Calculated properties

Within ωB97X-D3(BJ), an intermediate of the gas-phase insertion RhCl3 + SiHCl → Rh(SiHCl2)Cl2 (singlet, with both the old and the new bonds) is found to have a total Hirshfeld charge on the first reactant's atoms of -0.19 e.